Computed values

## wurtzite AlN in P63mc, Pd on Al's site, charge -1, spin 1, about Cs symmetry, nucleus: N with 3 Al at 1.81 to 1.85 Å and 1 Pd at 2.14 Å, 2.14 Å from the atom with the most spin, mean of 2 alike
DD-PBE0 on HSE06 geometries results
¹⁴N isotropic hyperfine coupling constant: 3.73 MHz
axial part b of the ¹⁴N hyperfine interaction (A∥ = a_iso + 2b): 2.29 MHz
C_Q(¹⁴N): 1.06 MHz
Voronoi spin population of the atom: 0.117 electrons